SrSn2As2 (R-3m) was studied in r²SCAN+rVV10, where its density ρ equals 5.73 g/cm³, its energy above the convex hull of competing phases equals -30 meV per atom, its cohesive energy equals 3.65 eV per atom and its density of states at the Fermi energy equals 0.02 per eV per atom.

Within r²SCAN+DMFT at 600 K with a fixed double counting, paramagnetic, rhombohedral ScNi4Al3 (R-3m) is found to have a DMFT gap in the paramagnetic phase of 0.0 eV, a correlation-induced mass enhancement calculated with DMFT of 1.14, an electronic specific heat coefficient γ per formula unit from dynamical mean-field theory of 7.8 mJ/(mol K²), a largest instantaneous local magnetic moment along one axis from DMFT of 0.95 μB and a largest PM-state long-lived site magnetic moment along one axis calculated with DMFT of 0.05 μB.